| Crystal | Symmetry | System | Theory | Remark | Result |
|---|---|---|---|---|---|
| B2 AgMg | No. 221 | +3% equibiaxial strain in (001), other strain components zero | GGA-PBE | - | average DOS within approximately ±0.2 eV of the Fermi level 0.292 states/eV per atom; mean carrier speed at the Fermi energy 12.45 10⁵ m/s; strain energy 12.46 meV per atom; average in-plane stress (σxx + σyy)/2 (tensile > 0) 3.582 GPa |
| PdNiAuGe | No. 156 | - | DFT-LDA | - | average DOS within approximately ±0.2 eV of the Fermi level 0.616 states/eV per atom |
| PbTiN2 | R-3m | at 2 GPa | GGA-PBE | - | average DOS within approximately ±0.2 eV of the Fermi level 0.153 states/eV per atom; mean carrier speed at the Fermi energy 2.954 10⁵ m/s |
| Al₄Pt | No. 68 | - | rVV10 | - | average DOS within approximately ±0.2 eV of the Fermi level 0.371 states/eV per atom |
| Ge₃C₂ | No. 44 | under 16 GPa | DFT-LDA | - | average DOS within approximately ±0.2 eV of the Fermi level 0.121 states/eV per atom |
| Sn₂Ag₃Li₃ | No. 160 | under uniaxial strain of -0.5% in the [11̄00] direction | PBE+D3 | - | average DOS within approximately ±0.2 eV of the Fermi level 0.250 states/eV per atom |
| cupric sulfide | No. 131 | - | DFT-LDA | - | average DOS within approximately ±0.2 eV of the Fermi level 0.359 states/eV per atom; mean carrier speed at the Fermi energy 6.716 10⁵ m/s |
| Bi₃TiHfCu | No. 25 | strained +6.75% in shear between [001] and [100] | r²SCAN | - | average DOS within approximately ±0.2 eV of the Fermi level 0.602 states/eV per atom |
| Sn₂Fe₃Mn₃ | No. 187 | - | GGA-PBE | - | average DOS within approximately ±0.2 eV of the Fermi level 0.772 states/eV per atom; near-EF spin polarization 26.38 %; maximum spin magnetic moment on a single atom 1.897 μB |
| ordered Sr₀.₅Ca₀.₅AlO₃ | No. 123 | under uniaxial strain of +1.5% in the [001] direction | LDA (VWN) | - | average DOS within approximately ±0.2 eV of the Fermi level 0.647 states/eV per atom |
| ordered P₂S₁.₅Se₁.₅ | No. 8 | (001)-plane biaxial strain: +2.4% | r²SCAN | - | average DOS within approximately ±0.2 eV of the Fermi level 0.106 states/eV per atom |
| ε-tantalum mononitride | No. 189 | +1.5% equibiaxial strain in (101̄0), other strain components zero | DFT-LDA | - | average DOS within approximately ±0.2 eV of the Fermi level 0.107 states/eV per atom |
| AlRe₂ | No. 139 | - | AM05 | - | average DOS within approximately ±0.2 eV of the Fermi level 0.444 states/eV per atom; mean carrier speed at the Fermi energy 4.899 10⁵ m/s; intraband plasma frequency ωp (isotropic average) 4.872 eV; free-carrier plasma energy in the ab plane 5.112 eV; intraband plasma energy for polarisation parallel to the c axis 4.352 eV; mean ρ0 × λ over crystal directions 11.90 10⁻¹⁶ Ω m² |
| WTiS₂Se₂ | - | two-dimensional structure | DFT-LDA | - | average DOS within approximately ±0.2 eV of the Fermi level 0.566 states/eV per atom |
| elemental antimony | No. 221 | under 1.5 GPa | WC+SOC | - | average DOS within approximately ±0.2 eV of the Fermi level 0.468 states/eV per atom; mean carrier speed at the Fermi energy 15.68 10⁵ m/s |
| MoZrTi₂Si₄ | No. 25 | - | r²SCAN+rVV10 | - | average DOS within approximately ±0.2 eV of the Fermi level 0.576 states/eV per atom |
| InAg | No. 187 | under uniaxial strain of +0.75% in the [112̄0] direction | GGA-PBE | - | average DOS within approximately ±0.2 eV of the Fermi level 0.314 states/eV per atom; mean carrier speed at the Fermi energy 11.03 10⁵ m/s; strain energy 0.145 meV per atom; stress along the uniaxial loading direction (positive for tension) 0.324 GPa |
| SnPbBa₂O₆ | No. 123 | under uniaxial strain of -1% in the [110] direction | r²SCAN | doubtful: the average over energy may be far from the value at the Fermi level itself, and can even change the other way | average DOS within approximately ±0.2 eV of the Fermi level 0.185 states/eV per atom |
| Fe₄ScLa | No. 216 | - | RPBE | - | average DOS within approximately ±0.2 eV of the Fermi level 0.962 states/eV per atom; near-EF spin polarization -43.02 %; maximum spin magnetic moment on a single atom 2.120 μB |
| NiYSi₃ | No. 65 | - | GGA-PBEsol | doubtful | average DOS within approximately ±0.2 eV of the Fermi level 0.275 states/eV per atom |
| CuTi | No. 166 | - | AM05 | - | average DOS within approximately ±0.2 eV of the Fermi level 1.210 states/eV per atom; mean carrier speed at the Fermi energy 3.219 10⁵ m/s |
| MnFeNi2 | Pmmm | - | GGA-PBE | - | average DOS within approximately ±0.2 eV of the Fermi level 0.857 states/eV per atom; mean carrier speed at the Fermi energy 3.142 10⁵ m/s; near-EF spin polarization -49.52 %; maximum spin magnetic moment on a single atom 3.346 μB |
| MoOsK₂O₆ | No. 123 | - | r²SCAN | - | average DOS within approximately ±0.2 eV of the Fermi level 0.268 states/eV per atom |
| In2Al5 | R-3m | +1.2% uniaxial strain along [11-20] | GGA-PBE | - | average DOS within approximately ±0.2 eV of the Fermi level 0.449 states/eV per atom; strain energy -1.169 meV per atom; stress along the uniaxial loading direction (positive for tension) 0.506 GPa |